DFT results

We ran DFT (PBE) on Ga4N3P (No. 215) and found that its ΔE_mix vs. F-43m GaN and F-43m GaP is 199.0 meV atom⁻¹.